DFT results

crystal	symmetry	method	shear modulus [GPa]	modulus of elasticity [GPa]	lateral contraction ratio ν	calculated density [g/cm³]	bulk modulus −V(∂P/∂V) [GPa]	universal anisotropy index A^U	measured
orthorhombic Ba<sub>2</sub>GeO<sub>4</sub>	Pna2<sub>1</sub>, no. 33	r²SCAN	31.0	80.6	0.30	5.72	64.7	0.55	Ba2GeO4 (orthorhombic, Pnma): density 5.71 g/cm³
hexagonal YNi<sub>3</sub>Ga<sub>2</sub>	P6/mmm, no. 191	r²SCAN	64.9	169	0.30	7.63	138	0.03	-
monoclinic La<sub>2</sub>CoRu	P2<sub>1</sub>/m, no. 11	r²SCAN	13.3	36.4	0.36	7.33	42.9	1.8	-
NbNi4Au	F-43m	r²SCAN	103	269	0.31	11.7	231	0.09	-
YMg3In2	C2/m	r²SCAN	29.3	73.5	0.25	4.51	48.8	0.31	-
orthorhombic CuAsTe<sub>3</sub>	Cmc2<sub>1</sub>, no. 36	r2SCAN+rVV10	13.2	36.5	0.38	6.22	51.1	3.1	-
GdScO3	P63/mmc	r²SCAN	72.0	188	0.31	5.98	161	0.13	GdScO3 (perovskite, Pnma): density 6.638 g/cm³ (from unit-cell volume)
monoclinic BaZr(AsO<sub>4</sub>)<sub>2</sub>	C2/m, no. 12	r²SCAN	32.5	80.6	0.24	4.37	42.3	1.3	-